Simulation summary

NbV3Co4Si4 (No. 6) by r²SCAN -> mean Nb-site bond distance (CN = 11) 2.685 angstrom